DFT results

MACE-MPA-0 (machine-learned potential) predicts that Y substituting for Mo in β-MoGe2 [I4/mmm] (1 in 9) has a substitutional energy of 0.2 eV.

HSE gives a Cd_Nb center in NbPt₂ [Immm, No. 71] (site fraction 1/9) a substitutional energy of 2.5 eV.

SOGGA predicts that a Si_C center in CIn₂NV₄ [P3̄m1, No. 164] (site fraction 1/4) (remark: doubtful: it includes the strain energy of another functional's geometry) has a substitutional energy of 3.3 eV.

GGA-PBEsol predicts that an Ag_Zn center (site 7 of 7) in HgS₇TeZn₇ [Pm, No. 6] (site fraction 1/14) has a substitutional energy of 1.4 eV.

GGA-PBEsol gives an Al_Ge center (next to 4 Co, 1 Pd and 4 Pt) in Co₂Ge₂PdPt [P4mm, No. 99] (site fraction 1/8) a substitutional energy of -0.3 eV.

HSE gives an In_Mg center in AsMgPSn [I2₁2₁2₁, No. 24] (site fraction 1/10) (remark: doubtful: it includes the strain energy of another functional's geometry) a substitutional energy of 1.5 eV.

r²SCAN+SOC predicts that a P_As center in AsPdY [P4/nmm, No. 129] (site fraction 1/8) has a substitutional energy of -0.1 eV.

MACE-MPA-0 (machine-learned potential) predicts that a La_Ba center in BaBiO₆SbSr [R3, No. 146] (site fraction 1/4) has a substitutional energy of -1.5 eV.

GGA-PBEsol gives Mo substituting for Bi in BaLaNiBiO6 [Cm] (1 in 4) (remark: doubtful: the cells may be in different spin or electronic states, so their differences needn't come from the stated change) a substitutional energy of -4.4 eV.

HSE gives a Se_Cl center (site 2 of 2) in BrCl₃Cs₄ [Cmmm, No. 65] (site fraction 1/12) a substitutional energy of 3.1 eV.

GGA-PBEsol gives Al substituting for Pt in Ta5VPt2 [P-4m2] (1 in 8) a substitutional energy of 0.7 eV.

SevenNet-0 (machine-learned potential) gives vanadium substituting for Ti (next to 8 Mn) in FeMn₃Ti₄ [P4/mmm, No. 123] (site fraction 1/16) a substitutional energy of 0.1 eV.